monoclinic V2O5 (311) surface (space group C2/m, No. 12), terminated by O over V and O; r2SCAN; outward relaxation of surface O atoms relative to the slab center 0.11 Å
C16H20Cl2FeMnN6O2 (space group P-1), (010) surface, ending in H over N; r2SCAN+rVV10; outward relaxation of surface H atoms relative to the slab center 0.05 Å
Heusler Pd2TiAl (111) surface (space group Fm-3m, No. 225), terminated by a half-occupied layer of Al over Pd; r2SCAN; outward relaxation of surface Al atoms relative to the slab center -0.29 Å
orthorhombic TlFe2S2 (150) surface (space group Cmcm, No. 63), terminated by S over TlFe2; r2SCAN; outward relaxation of surface S atoms relative to the slab center 0.00 Å
orthorhombic Y2Rh2In (112) surface (space group Immm, No. 71), terminated by Rh over Y; r2SCAN; outward relaxation of surface Rh atoms relative to the slab center -0.44 Å
monoclinic Nb2Se (20-1) surface (space group C2/m, No. 12), terminated by Se over Nb and Nb; r2SCAN; outward relaxation of surface Se atoms relative to the slab center 0.04 Å
orthorhombic CuIrO4 (010) surface (space group Cmmm, No. 65), terminated by O over CuIrO2; r2SCAN; outward relaxation of surface O atoms relative to the slab center 0.06 Å
tetragonal MnAu2 (001) surface (space group I4/mmm, No. 139), terminated by Au over Mn; r2SCAN; outward relaxation of surface Au atoms relative to the slab center 0.02 Å